the reactant complex of the gas-phase ligand exchange AlH2F + BH3 → AlH3 + BH2F, singlet | ωB97X-D3(BJ) | B-F distance (bond that the reaction forms) 3.29 Å | B-F Mayer bond order (bond that the reaction forms) 0.00